DFT results

Crystal	Case	Functional	Remark	Result
Si(100)-(2×1), with one OH and one H on each dimer, and every OH on the same side of the row, then modified (OH replaced by Cl: 0.8 per nm²)	recoil ejection of Cl from the surface, kick along the outward normal to the Cl atom, which has 1 Cl-Si bond to the surface and lies 0.14 Å below the highest atom, 1.18 nm² cell at 0 K	HSE06 on r2SCAN geometries	the same calculation in r2SCAN missed its lab check on differences between elements' cohesive energies	single-point removal energy of neutral Cl with no geometry optimization 4.18 eV
bare Cu(111)	recoil ejection of Cu from the surface, kick along the outward normal to the Cu atom, which has 9 Cu-Cu bonds to the surface and is outermost, 0.66 nm² cell at 0 K	PBEsol on r2SCAN geometries	the same calculation in r2SCAN missed its lab check on differences between elements' cohesive energies	single-point removal energy of neutral Cu with no geometry optimization 4.92 eV
initially clean TiN(100) surface with F added to a coverage of 2.8 × 10¹⁴ cm⁻²	recoil ejection of F from the surface, fluorine at the very top of the slab, attached through 1 F–Ti bond, recoiling perpendicularly outward, 0 K, 0.71 nm² cell	r2SCAN+rVV10 on r2SCAN geometries	not checked against measurements	single-point removal energy of neutral F with no geometry optimization 6.16 eV
adsorbate-free Si0.5Ge0.5(100) with p(2×2) dimer buckling	recoil ejection of Ge from the surface, kick 50° from the outward normal at a random open azimuth to the Ge atom, which has 2 Ge-Ge and 1 Ge-Si bonds to the surface and is outermost, 1.22 nm² cell at 0 K	r2SCAN+rVV10 on r2SCAN geometries	not checked against measurements	single-point removal energy of neutral Ge with no geometry optimization 5.62 eV
SiO2(101) (α-cristobalite) with a surface Cl density of 4.9 nm⁻²	recoil ejection of Cl from the surface, chlorine at the very top of the slab, attached through 1 Cl–Si bond, recoiling perpendicularly outward, 0 K, 1.63 nm² cell	RPBE on r2SCAN geometries	not checked against measurements	single-point removal energy of neutral Cl with no geometry optimization 4.69 eV
(0001) face of β-Si3N4 with 6.0 × 10¹⁴ NH2/cm² and 6.0 × 10¹⁴ NH/cm²	recoil ejection of NH from the surface, NH recoiling as a unit along the outward normal, bound to the surface by 2 N–Si bonds, its N initially 2.35 Å below the uppermost atom, 1.50 nm² supercell at 0 K	r2SCAN	not checked against measurements	E_removal (neutral NH to infinite separation, unrelaxed) 7.41 eV
monolayer of MoS2, then modified (added O: 5.7 per nm²)	recoil ejection of MoO6S from the surface, kick along the outward normal to the group MoO6S as a whole, which has 1 Mo-O bond to the surface and whose Mo lies 2.66 Å below the highest atom, 1.40 nm² cell at 0 K	r2SCAN+rVV10 on r2SCAN geometries	not checked against measurements	E_removal (neutral MoO6S to infinite separation, unrelaxed) 3.45 eV
Ru(0001), with a full layer of H in fcc hollows	recoil ejection of H from the surface, kick along the outward normal to the H atom, which has 3 H-Ru bonds to the surface and is outermost, 1.01 nm² cell at 0 K	r2SCAN	this method missed its lab check on differences between elements' cohesive energies	single-point removal energy of neutral H with no geometry optimization 2.90 eV
pristine TaC(100)	recoil ejection of C from the surface, carbon at the very top of the slab, attached through 5 C–Ta bonds, recoiling perpendicularly outward, 0 K, 0.79 nm² cell	PBEsol on r2SCAN geometries	not checked against measurements	single-point removal energy of neutral C with no geometry optimization 9.48 eV
Cl-covered Ge(111) with one Cl adsorbed on each first-layer Ge atom	recoil ejection of Cl from the surface, chlorine at the very top of the slab, attached through 1 Cl–Ge bond, recoiling perpendicularly outward, 0 K, 1.25 nm² cell	r2SCAN+rVV10 on r2SCAN geometries	the same calculation in r2SCAN missed its lab check on differences between elements' cohesive energies	single-point removal energy of neutral Cl with no geometry optimization 3.63 eV